Interstitial Ga diffusion in tungsten silicide (space group I4/mmm, No. 139) was studied in PBEsol on r²SCAN geometries (remark: not checked against measurements; may not be converged with the cell's size; a lower, disordered structure isn't counted), where its transition-state solution energy of Ga, highest saddle, vs. elemental bulk Ga equals 6.81 eV.

Within RPBE on r²SCAN geometries, interstitial Si diffusion in hafnium metal (space group P63/mmc, No. 194) (remark: not checked against measurements) is found to have a transition-state solution energy of Si, highest saddle, vs. elemental bulk Si of 1.78 eV.

Interstitial Be diffusion in zirconium boride (space group P6/mmm, No. 191) was studied in optB86b-vdW on r²SCAN geometries (remark: not checked against measurements; may not be converged with the cell's size), where its transition-state solution energy of Be, highest saddle, vs. elemental bulk Be equals 7.02 eV.

Within RPBE on r²SCAN geometries, interstitial Li diffusion in tantalum(III) nitride (space group P-62m, No. 189) (remark: not checked against measurements; may not be converged with the cell's size) is found to have a transition-state solution energy of Li, highest saddle, vs. elemental bulk Li of 5.71 eV.

Interstitial Pd diffusion in elemental tantalum (space group Im-3m, No. 229) was studied in RPBE on r²SCAN geometries (remark: not checked against measurements), where its transition-state solution energy of Pd, highest saddle, vs. elemental bulk Pd equals 3.41 eV.